DFT results

At the r²SCAN with HSE06's shift level, a-Ge8Sb40Se52 (at.%) (remark: a learned potential made the glass; this method failed a lab check: Tauc gap, between like materials) shows a calculated optical band gap (Tauc) of 0.936 eV.

At the r²SCAN with HSE06's shift level, amorphous Si54Al46 oxynitride with 54% N (remark: a learned potential made the glass) shows a calculated optical band gap (Tauc) of 5.09 eV and a refractive index at 633 nm of 1.843.

According to r²SCAN with HSE06's shift, amorphous Ta50Bi27Nb23 oxide (remark: a learned potential made the glass) has a calculated optical band gap (Tauc) of 4.15 eV and a refractive index at 633 nm of 2.196.

At the r²SCAN with HSE06's shift level, a-Hf0.63Al0.37O0.73N0.73 (remark: a learned potential made the glass) shows a calculated optical band gap (Tauc) of 3.47 eV and a refractive index at 633 nm of 2.298.

At the r²SCAN with HSE06's shift level, a-Ge11Sb11Te12Se66 (at.%) (remark: a learned potential made the glass; this method failed a lab check: Tauc gap, between like materials) shows a calculated optical band gap (Tauc) of 1.22 eV.

At the r²SCAN with HSE06's shift level, a-(ZnO)0.72(WO3)0.15(GeO2)0.13 (remark: a learned potential made the glass) shows a calculated optical band gap (Tauc) of 3.44 eV and a refractive index at 633 nm of 1.960.

At the r²SCAN with HSE06's shift level, a-Ga6Ge32Sb31S31 (at.%) (remark: a learned potential made the glass; this method failed a lab check: Tauc gap, between like materials) shows a calculated optical band gap (Tauc) of 0.331 eV.

According to r²SCAN with HSE06's shift, a-(TiO2)0.734(Bi2O3)0.266 (remark: a learned potential made the glass) has a calculated optical band gap (Tauc) of 3.71 eV and a refractive index at 633 nm of 2.407.